{"compound": "bare Cu(111) slab", "system": "reaction benzaldehyde → C7H5O* + H* (by C-H scission), surface cell area 0.88 nm²", "method": "RPBE//r2SCAN+rVV10", "remark": "r2SCAN+rVV10 missed its lab check on barriers", "activation energy E_a referenced to the adsorbed state [eV]": 0.36, "apparent activation energy relative to the separated reactants [eV]": 1.88}